DFT results

Sn substituting for Si at the (110) twin boundary in MnP-type NiSi (2.94 solute atoms per nm²) was studied in r2SCAN, where its shortest Sn-Ni distance equals 2.46 Å, its shortest Sn-Si distance equals 2.76 Å, its Bader charge of the Sn solute equals 0.55 e and its expansion normal to the boundary, relative to the clean one equals 0.21 Å.